Al₂Ge (space group P6₃/mmc); rev-vdW-DF2; density of states within about 0.2 eV of the Fermi level 0.276 states/eV per atom